Crystal, Space group, System, Method, Remark, "Migration barrier E_m (ε_biaxial = +2%, (001) plane) [eV]"
HfO2, Pca21, "Ti migration by the vacancy mechanism, path: the lowest for long-range travel along one line, on Hf's site, paired with a vacancy of Hf, charge -4", DFT (r2SCAN), a rival form or path lies close; it may have changed its form; not checked against measurements, 2.733